First-principles data

Si(100)(2×1) with H–Si–Si–H dimers after taking up 2.5 × 10¹⁴ HF/cm², recoil ejection of SiF3 from the surface, entire SiF₃ fragment knocked perpendicularly away from the surface, initially held by 1 Si–Si bond with its Si atom 0.93 Å lower than the highest atom, lateral cell area 1.18 nm², 0 K by r2SCAN molecular dynamics (remark: not checked against measurements) → estimated residual outward kinetic energy of SiF₃ after escape, for a recoil energy of 4.07 eV 0.04 eV, estimated residual outward kinetic energy of SiF₃ after escape, for a recoil energy of 4.294 eV 0.34 eV